First-principles data

Calculations on the reaction HfCp(OMe)3 → C8H13HfO3* + H* (by C-H scission; HfCp(OMe)3 = (cyclopentadienyl)trimethoxohafnium) at a full inhibitor layer of (dimethylamino)trimethylsilane (bound by SiMe3(NMe2) → SiC5H14N* + ½ H2; 2.0 per nm²), less one molecule per cell, on bare W(110) slab (1.48 nm² supercell, gas pressure 10 Pa) with transition-state theory on optB88-vdW//r2SCAN+rVV10 (remark: not checked against measurements; other bonds change too; with estimated vibrations) yield a log10 of the net rate per site in s⁻¹, ignoring competing reactions (150 °C) of 0.6, a log10 of the net rate per site in s⁻¹, ignoring competing reactions (250 °C) of 2.9 and a log10 of the net rate per site in s⁻¹, ignoring competing reactions (350 °C) of 4.0. With transition-state theory on ωB97M-V//r2SCAN+rVV10, we obtain for the reaction N-H* + MoO2Cl2 → N-MoO2Cl* + HCl at a full inhibitor layer of HCOOH (bound by HCOOH + NH2* → CHO2* + NH3; 4.3 per nm²), less one molecule per cell, on amorphous Si3N4 surface with 4.3 NH2 nm⁻² and 4.3 NH nm⁻² (1.16 nm² supercell, gas pressure 10 Pa) (remark: not checked against measurements; its edge-sharing tetrahedra may be unusually reactive; one patch of a glass that a learned potential made; the slab has a lower form; with estimated vibrations) a log10 of the net rate per site in s⁻¹, ignoring competing reactions (250 °C) of -1.6, a log10 of the net rate per site in s⁻¹, ignoring competing reactions (400 °C) of -1.1 and a log10 of the net rate per site in s⁻¹, ignoring competing reactions (550 °C) of -0.9. Calculations on the reaction HfCl4 → HfCl3* + Cl* at a full inhibitor layer of 2,2,6,6-tetramethyl-3,5-heptanedione (enol) (bound by Hthd + OH* → C11H19O2* + H2O; 1.7 per nm²), less one molecule per cell, on amorphous HfO2 film surface with an areal OH density of 6.7/nm² (1.19 nm² supercell, gas pressure 10 Pa) with transition-state theory on HSE06-D3(BJ)//r2SCAN+rVV10 (remark: not checked against measurements; one patch of a glass that a learned potential made; the product can fall back, so it assumes a further step that takes 1 s; with estimated vibrations) yield a log10 of the net rate per site in s⁻¹, ignoring competing reactions (150 °C) of 0.6, a log10 of the net rate per site in s⁻¹, ignoring competing reactions (250 °C) of 0.7 and a log10 of the net rate per site in s⁻¹, ignoring competing reactions (350 °C) of 0.7. With transition-state theory on optB88-vdW//r2SCAN+rVV10, we obtain for the reaction Ru(EtCp)* + H2 → RuH* + EtCpH on amorphous TiO2 substrate (OH density 4.1/nm²) after the Ru(EtCp)2 precursor chemisorbs on O-H* and loses one ligand as EtCpH to leave O-Ru(EtCp)* (1.46 nm² supercell, gas pressure 10 Pa) (remark: not checked against measurements; a lower path may exist; includes a rearrangement of the surface; one patch of a glass that a learned potential made; other bonds change too; the adsorbed molecule has a nearly broken bond; the saddle may be that of another motion; with estimated vibrations) a log10 of the net rate per site in s⁻¹, ignoring competing reactions (150 °C) of -42.3, a log10 of the net rate per site in s⁻¹, ignoring competing reactions (250 °C) of -33.7, a log10 of the net rate per site in s⁻¹, ignoring competing reactions (350 °C) of -27.9 and a log10 of the net rate per site in s⁻¹, ignoring competing reactions (450 °C) of -23.7. With transition-state theory on HSE06-D3(BJ)//r2SCAN+rVV10, we obtain for the reaction O-H* + RuCpEt(CO)2 → O-Ru(C5H5)(CO)2* + C2H6 (RuCpEt(CO)2 = dicarbonyl(cyclopentadienyl)(ethyl)ruthenium) at a full inhibitor layer of acetic acid (bound by AcOH + OH* → C2H3O2* + H2O; 0.7 per nm²) on model SiOCH: methylated a-SiO2, 2.8 Si-CH3 nm⁻², 1.4 OH nm⁻² (1.45 nm² supercell, gas pressure 10 Pa) (remark: not checked against measurements; one patch of a glass that a learned potential made; the slab may have a lower form; with estimated vibrations) a log10 of the net rate per site in s⁻¹, ignoring competing reactions (150 °C) of -21.9, a log10 of the net rate per site in s⁻¹, ignoring competing reactions (250 °C) of -18.0 and a log10 of the net rate per site in s⁻¹, ignoring competing reactions (350 °C) of -15.3. Calculations on the reaction MoCl5 → MoCl4* + Cl* at a full inhibitor layer of acetylacetone (enol) (bound by Hacac + OH* → C5H7O2* + H2O; 3.0 per nm²) on hydroxylated m-ZrO2(-111) with 4.5 bridging OH/nm² (1.33 nm² supercell, gas pressure 10 Pa) with transition-state theory on rev-vdW-DF2//r2SCAN+rVV10 (remark: not checked against measurements; an unconfirmed saddle; the adsorbed precursor is ionized, so this holds only at about one per cell; the product can fall back, so it assumes a further step that takes 1 s; with estimated vibrations) yield a log10 of the net rate per site in s⁻¹, ignoring competing reactions (250 °C) of -19.4, a log10 of the net rate per site in s⁻¹, ignoring competing reactions (400 °C) of -18.2 and a log10 of the net rate per site in s⁻¹, ignoring competing reactions (550 °C) of -17.4. With transition-state theory on r2SCAN+rVV10, we obtain for the reaction [C5H7O2]* + HfCl4 → Cl* + [C5H7O2]HfCl3* at a full inhibitor layer of acetylacetone (enol) (bound by Hacac → C5H7O2* + ½ H2; 2.7 per nm²), less one molecule per cell, on bare Co(0001) (1.47 nm² cell, gas at 10 Pa) (remark: not checked against measurements; a higher saddle may lie on the way; from a constrained structure, not a true saddle; the product can fall back, so it assumes a further step that takes 1 s; with estimated vibrations) a log10 of the net rate per site in s⁻¹, ignoring competing reactions (150 °C) of -1.5, a log10 of the net rate per site in s⁻¹, ignoring competing reactions (250 °C) of -1.0 and a log10 of the net rate per site in s⁻¹, ignoring competing reactions (350 °C) of -0.6. With transition-state theory on rev-vdW-DF2//r2SCAN+rVV10, we obtain for the reaction C6H18NSi2* + H2O → SiMe3(NHSiMe3) + OH* at a full inhibitor layer of hexamethyldisilazane (bound by SiMe3(NHSiMe3) → Si2C6H18N* + ½ H2; 1.9 per nm²) on bare Ru(0001) slab (1.57 nm² supercell, gas pressure 10 Pa) (remark: r2SCAN+rVV10 missed its lab check on layers' densities and losses; the loss may only thin the layer) a log10 of the net rate per site in s⁻¹, ignoring competing reactions (150 °C) of -2.8, a log10 of the net rate per site in s⁻¹, ignoring competing reactions (250 °C) of -2.1, a log10 of the net rate per site in s⁻¹, ignoring competing reactions (350 °C) of -1.5 and a log10 of the net rate per site in s⁻¹, ignoring competing reactions (450 °C) of -1.1.